Calculations on NiPdRu2Si8 [P2/m, No. 10] with r2SCAN meta-GGA yield an average distance from the Pd site to its 8 nearest neighbors of 2.501 Å.

With GGA-PBEsol, we obtain for PdPt2Si [P2_1/m, No. 11] an average distance from the Pd site to its 8 nearest neighbors of 2.735 Å.

Calculations on AuPd3Sn4 [C2/m] with GGA-PBE yield an average distance from the Pd site to its 8 nearest neighbors of 2.796 Å.

With GGA-PBE, we obtain for Ni3Pd2PtSi2 [Pm, No. 6] an average distance from the Pd site to its 8 nearest neighbors of 2.618 Å.

Calculations on RuPd2NiSi8 [Cm] with GGA-PBE yield an average distance from the Pd site to its 8 nearest neighbors of 2.507 Å.